First-principles data

Task: estimate the DFT (r2SCAN) result for CrP [P-6m2].
Answer: R at λ = 450 nm 48 %, R at λ = 550 nm 52 %, R at λ = 633 nm 48 % and R at λ = 650 nm 49 %

Q: What does DFT (r2SCAN) give for Mg₅Rh₄In [P4/mmm]?
A: The rhodium 4d density of states at the Fermi energy per eV per rhodium atom is 0.57, the indium 5s density of states at the Fermi energy per eV per indium atom is 0.074 and the indium 5p density of states at the Fermi energy per eV per indium atom is 0.45.

Q: What does hybrid DFT (HSE06) give for Ra₂AuInO₄ [P4/mmm]?
A: The computed band gap is 2.6 eV.

Q: What does r2SCAN+rVV10 give for VOCl3 [Pnma]?
A: The electron density-of-states effective mass is 18 m_0, the effective density of states in the conduction band at 300 K is 1.9e+21 cm⁻³, the splitting between the lowest and second-lowest conduction bands is 0.00 eV, the hole effective mass m_h* is 3.2 m_0, the valence-band density-of-states effective mass is 4.8 m_0 and the effective density of states for holes at T = 300 K is 2.6e+20 cm⁻³.

Q: What does r2SCAN shifted to the HSE06 gap give for ordered Cs₀.₅Li₀.₅OsO₄ [C2/m]?
A: The n (λ = 589 nm, E at 35° to a) is 1.88, the refractive index for 589 nm light polarised at an angle of 37° to the b-axis is 1.98 and the principal index of refraction at λ = 589 nm with vibration direction 48° from c is 2.05.

Task: estimate the DFT (r2SCAN) result for La₂PdAg₃ [Pmm2] (remark: elastically unstable).
Answer: elastic modulus c44 -3.9 GPa, elastic modulus c55 17.9 GPa and elastic modulus c66 18.2 GPa

Q: What does r2SCAN+rVV10 give for TaI₄ [C2/m]?
A: The average Ta Bader charge is 1.64 e and the average I Bader charge is -0.41 e.

Task: estimate the r2SCAN+rVV10 result for C₁₀H₁₄Cl₃NO₅ [P2₁].
Answer: electron density-of-states effective mass 6.1 m_0, effective density of states in the conduction band at 300 K 3.8e+20 cm⁻³, splitting between the lowest and second-lowest conduction bands 0.00 eV, hole effective mass m_h* 13 m_0, valence-band density-of-states effective mass 13 m_0 and effective density of states for holes at T = 300 K 1.2e+21 cm⁻³

Task: estimate the r2SCAN shifted to the HSE06 gap result for Ac2AgPuO8 [P-1].
Answer: n_∞ 2.29, optical dielectric constant 5.24, n(589 nm) 2.47, Δn(λ → ∞) 0.420, Δn at 589 nm 0.540 and absorption threshold for vertical transitions at α = 1 μm⁻¹ 2.52 eV

Task: estimate the DFT (r2SCAN) result for Pd₅Si [C2/m].
Answer: elastic modulus c44 70.3 GPa, elastic modulus c55 33.8 GPa, elastic modulus c66 53.6 GPa, elastic modulus c15 -1.3 GPa, elastic modulus c25 24.0 GPa and elastic modulus c35 -2.1 GPa

Q: What does DFT (r2SCAN) give for AcPdPtO₆ [P-31c]?
A: The principal EFG component V_zz at the Ac site is -22.7 ×10²¹ V/m², the quadrupole asymmetry parameter for actinium is 0.00, the principal EFG component V_zz at the O site is -11.6 ×10²¹ V/m², the quadrupole asymmetry parameter for oxygen is 0.47, the O quadrupolar coupling constant C_Q (absolute value) is 7.20 MHz and the maximum oxygen nuclear quadrupole resonance (NQR) frequency is 2.08 MHz.

Q: What does DFT (r2SCAN) give for TaV₂C₂ [R-3m]?
A: The tantalum 5d density of states at the Fermi energy per eV per tantalum atom is 0.25, the vanadium 3d density of states at the Fermi energy per eV per vanadium atom is 0.95 and the carbon 2p density of states at the Fermi energy per eV per carbon atom is 0.10.

Q: What does DFT (r2SCAN) give for Gd₂Zn₁₇ [R-3m]?
A: The computed band gap is 0.0 eV.

Q: What does DFT (r2SCAN) give for Co₂Rh₅Ir₂ [C2/m]?
A: The unscreened plasma frequency is 3.05 eV, the v_F,rms is 2.10 ×10⁵ m/s, the ρλ is 12.2 ×10⁻¹⁶ Ω m², the smallest intraband plasma frequency is 2.83 eV, the ω_p,max is 3.19 eV and the ρλ product along the best axis is 11.3 ×10⁻¹⁶ Ω m².

Q: What does DFT (r2SCAN) give for Pd₅Ga [C2/m]?
A: The small-sphere absorption in water over the 400–700 nm range is 18 μm²/μm³ and the small-sphere absorption in water over the 700–1350 nm range is 4.2 μm²/μm³.

Task: estimate the r2SCAN shifted to the HSE06 gap with spin–orbit coupling result for Cs₄Rb₂BiAs [P-6m2].
Answer: computed absorption onset relative to the band gap 0.34 eV, absorption threshold for vertical transitions at α = 10 μm⁻¹ 1.34 eV, α_direct at λ = 589 nm 22 per μm and ideal solar conversion efficiency of a 0.5 micron thick PV cell without phonon-assisted absorption 2.2 %